At the LDA level, the (110) surface of MnZnS2 (space group P4/mmm) (7.3 Å film) shows a γ_surf of 0.61 J m-2.